Crystal; Symmetry; System; Method; Cubic-to-harmonic force ratio in percent at classical thermal displacements; Percentage of the inverse lifetime of heat-carrying phonons due to four-phonon collisions; Percent of lattice heat conduction due to interband phonon tunneling
hexagonal NbTaLi2O4; P-6m2, #187; at 600 K; r2SCAN; 16; 20; 3
Rb2NaMnO4; P21/m; at 300 K; r2SCAN+U; 19; 32; 35